{"formula": "Sr2NbInO6", "sg": "Fm-3m", "case": "at 4.5 GPa", "xc": "DFT-PBE", "a-axis lattice constant [Å]": 8.171, "ρ_calc [g/cm^3]": 5.832, "average nearest-neighbor distance [Å]": 2.168, "shortest O–neighbor distance in the first coordination shell [Å]": 1.969, "distance from O to its farthest first-shell neighbor [Å]": 2.117, "relative volume change [%]": -2.857}
{"formula": "GaAlO₃", "sg": "No. 8", "case": "(001) plane strained biaxially by +0.8%", "xc": "DFT-PBE", "a-axis lattice constant [Å]": 12.28, "unit-cell edge length b [Å]": 3.035, "lattice parameter c [Å]": 5.771, "ρ_calc [g/cm^3]": 4.603, "average nearest-neighbor distance [Å]": 1.847, "shortest Ga–neighbor distance in the first coordination shell [Å]": 1.839}
{"formula": "Fe₂Co₃Au₃", "sg": "No. 47", "case": "external pressure of 4 GPa", "xc": "DFT-PBE", "a-axis lattice constant [Å]": 3.776, "unit-cell edge length b [Å]": 3.803, "lattice parameter c [Å]": 7.570, "ρ_calc [g/cm^3]": 13.43, "average nearest-neighbor distance [Å]": 2.608, "shortest Fe–neighbor distance in the first coordination shell [Å]": 2.570}
{"formula": "Ag₃Cu₂NiSn₂", "sg": "No. 160", "case": "external pressure of 8 GPa", "xc": "DFT-PBEsol", "a-axis lattice constant [Å]": 4.389, "lattice parameter c [Å]": 21.61, "ρ_calc [g/cm^3]": 10.32, "average nearest-neighbor distance [Å]": 2.627, "shortest Ag–neighbor distance in the first coordination shell [Å]": 2.617, "distance from Ag to its farthest first-shell neighbor [Å]": 3.203}